Simulation summary

| Crystal | Symmetry | System | Method | Remark | Result |
|---|---|---|---|---|---|
| W7Co6 | R-3m | (10-11) surface, 12.2 Å film | r²SCAN | - | nearest-neighbor distance averaged over all atoms 2.447 angstrom; separation of the film's two opposite outermost atomic planes 11.52 angstrom; shortest interatomic distance d_min 2.247 angstrom |
| Al2B2P3Sb | R3m | - | PET-OMat-S (machine-learned potential) | without LO-TO splitting | maximum zone-center phonon frequency (no LO-TO splitting) 727 cm⁻¹ |
| FeCo2Pt (110) | P4mm | 7.4-Å-thick slab | HSE06 | - | electron work function 4.68 eV |
| Mn3FePt2Al6 | I4mm | - | PET-OMat-S (machine-learned potential) | - | Hill-averaged shear modulus GH 37.68 GPa; Hill-averaged Young's modulus 104.2 GPa; frequency of the highest optical mode at Γ in the computed cell 369.1 cm⁻¹; mixing energy relative to Fe2PtAl3 and Mn2PtAl3 in the P4/mmm structure 6.525 meV per atom; νH 0.383; longitudinal wave velocity of the polycrystalline aggregate 4.926 km/s |
| WTa4Nb2 | Cm | - | PET-MAD-S 1.6 (machine-learned potential) | - | B0 136 GPa |
| PdAgF4 | P21/c | Pd_Ag× defect, simulation box of 24 atoms | r²SCAN | - | average DOS within approximately ±0.4 eV of the Fermi level 0.375 states/eV per atom |
| MgPSe3 | - | Te_Se defect in a sheet, site fraction 1/24 | LDA | - | ionization potential 6.00 eV |
| Ge7Si6C3 | R3m | - | PET-OMAD-S (machine-learned potential) | - | stiffness matrix element C44 44.82 GPa; νH 0.277; HV (empirical estimate) 7.700 GPa |
| BaHfV2O8 | P-3m1 | Nb substituting for V, 1 in 6 | HSE06 | - | calculated largest gap near EF 4.791 eV; calculated energy separation between the highest filled and lowest empty states 4.791 eV |
| VOF2 | Cc | Cr substituting for V, 1 in 8 | HSE06 | doubtful: the cell isn't fully relaxed | calculated largest gap near EF 2.304 eV; calculated energy separation between the highest filled and lowest empty states 2.304 eV; total spin magnetic moment of the cell 9 Bohr magnetons; maximum local spin moment 2.503 Bohr magnetons |
| ordered HfPtS1.5Se2.5 | Cm | - | r2SCAN+D3(BJ) | doubtful | hole eff. mass (directional harmonic avg.) 0.635 m₀ |
| Ti3Ta2NbRu6 | P4mm | neutral Ru-on-Ti antisite (site 3 of 3), 24-atom cell | N12 | - | average DOS within approximately ±0.4 eV of the Fermi level 0.903 states/eV per atom |
| Si11C | P-4m2 | Cu_i× defect, simulation box of 48 atoms | LDA | - | average DOS within approximately ±0.4 eV of the Fermi level 0.114 states/eV per atom |
| SnGe13 | R3m | V_Ge× defect (site 13 of 13), simulation box of 42 atoms | r²SCAN | - | mean outward displacement of first-shell atoms from the defect site -0.590 angstrom; maximum host-atom displacement 2.043 angstrom |
| ZrRuRhGa | F-43m | - | PBEsol | - | average DOS within approximately ±0.2 eV of the Fermi level 0.100 states/eV per atom; Hill-averaged shear modulus GH 95.03 GPa; Hill-averaged Young's modulus 247.8 GPa; stiffness matrix element C11 333.5 GPa; stiffness matrix element C12 148.9 GPa; stiffness matrix element C44 96.90 GPa |
| Ta5Rh | P4/mmm | Sn_Ta defect (site 2 of 3), site fraction 1/20 | r²SCAN | - | average DOS within approximately ±0.4 eV of the Fermi level 0.757 states/eV per atom |
| V5Al3 (100) | I-4m2 | 5.5-Å-thick slab | HSEsol | - | electron work function 4.59 eV |
| ordered Mg0.8Zn0.2In (001) | P-1 | 13.5-Å-thick slab | r²SCAN | - | calculated energy band gap 0.00 eV |
| Fe5Ni6Cu (010) | Cmmm | 5.3-Å-thick slab | r²SCAN | - | total magnetic moment per atom 1.67 μB per atom |
| AuCu2Zn (110) | Pmmm | 17.4-Å-thick slab | r²SCAN | - | nearest-neighbor distance averaged over all atoms 2.588 angstrom; separation of the film's two opposite outermost atomic planes 15.55 angstrom; shortest interatomic distance d_min 2.553 angstrom |
| Ca3Al2O6 (C3A) | I4/mmm | (101) surface, 7.2-Å-thick slab | LDA | doubtful: it includes the strain energy of another functional's geometry | surface energy σ 1.18 J m⁻² |
| MgNbPt2 (110) | P4/mmm | 8.1-Å-thick slab | MS-PBEl | doubtful: it includes the strain energy of another functional's geometry | surface energy σ 2.10 J m⁻² |
| YScCSe (11-20) | R3m | 5.4-Å-thick slab | HISS | - | calculated energy band gap 1.41 eV |
| CdAl4As4Se (11-20) | R3m | 4.0-Å-thick slab | r²SCAN | - | surface energy σ 0.58 J m⁻² |
| In5Sn2Bi4 | P2/m | V_Sn× defect, 33 atoms per supercell, pure elements as reference | vdW-DF3-opt2 | doubtful: it includes the strain energy of another functional's geometry | E_form 0.05 eV |
| Heusler FeCo2Ge | - | Zn_Co defect, site fraction 1/16 | rMS-RPBEl | doubtful: the average over energy may be far from the value at the Fermi level itself, and can even change the other way | average DOS within approximately ±0.4 eV of the Fermi level 0.635 states/eV per atom; spin polarization around the Fermi energy -50.56 % |
| Zn6S5Te | R3 | neutral Zn vacancy (site 1 of 4), 24-atom cell | HSE06 | doubtful: the moment doesn't fit the electron count, so bands are partly filled on this k-mesh | calculated largest gap near EF 2.087 eV; calculated energy separation between the highest filled and lowest empty states 0.000 eV; total spin magnetic moment of the cell 1 Bohr magnetons; maximum local spin moment 0.390 Bohr magnetons |
| LiFeC2O6 | R-3 | - | PBEsol+DMFT | not the ground state | largest persistent d-electron local moment in the paramagnet 4.725 Bohr magnetons; largest instantaneous d-shell magnetic moment 4.750 Bohr magnetons |
| IrB (iridium monoboride) | - | film with its surfaces parallel to the (100) planes, approximately 8 Å thick, with Co on the outermost Ir sites | PBEsol | - | electron work function 5.13 eV |
| Sc4TiIn5 | P4/mmm | (110) surface, 6.6 Å film | PBEsol | - | total magnetic moment per atom 0.09 μB per atom |
| MgSc2B6 | - | film with its surfaces parallel to the (10-10) planes, thickness ≈ 14 Å, indexed as {11-20} in the underlying hexagonal cell, Zr substituted for the outermost Sc | r²SCAN | - | electron work function 3.78 eV |
| Rb2InGaAs2O | Cm | - | r²SCAN | - | density ρ 4.722 g/cc; nearest-neighbor distance averaged over all atoms 2.455 angstrom; lattice constant a 12.67 angstrom; unit-cell edge length b 4.182 angstrom; unit-cell edge length c 8.058 angstrom; lattice angle β of the conventional cell 120.8 ° |